DFT results

At the LDA+U level, VNbBr6 in No. 225 shows a N(E) within ~0.2 eV of E_F of 0.479 states/eV per atom, an electron spin polarization in an energy window around E_F of -99.25 % and a maximum spin magnetic moment on a single atom of 2.531 μB.
According to r²SCAN, Au3AgNb6 in No. 38 has a N(E) within ~0.2 eV of E_F of 0.657 states/eV per atom, a Voigt–Reuss–Hill shear modulus of 62.07 GPa, a VRH-averaged elastic modulus E of 166.8 GPa, a Hill-averaged Poisson ratio of 0.344, a longitudinal sound speed in the polycrystalline material of 4.704 km/s and a shear sound speed (polycrystalline) of 2.293 km/s.